Simulation summary

Q: What does HSE06 give for Pt5Ag (110) (#123) (9.8 Å thick film)?
A: The E_vac − EF is 5.48 eV.

Task: estimate the LDA result for a (001) film of VP4 (approximately 8 Å thick, with Sb on the outermost P sites).
Answer: E_vac − EF 4.90 eV

Q: What does r²SCAN give for Y3RhIn2Al3 (10-10) (#189) (6.2 Å thick film)?
A: The E_vac − EF is 3.36 eV.

Task: estimate the r²SCAN result for a (100) film of TlCu3Se2 (approximately 14 Å thick, with Te on the outermost Se sites).
Answer: E_vac − EF 3.79 eV